formula & space group & system & method & remark & surface formation energy [J m-2] \\
\hline
KZrF5 & Immm & (001) surface, 9.1 Å film & vdW-DF2 & doubtful: it includes the strain energy of another functional's geometry & 0.2 \\
MnFe4PtNi4(110) surface & P4mm, #99 & d_slab = 3.6 Å & DFT (PBEsol) & - & 2.5 \\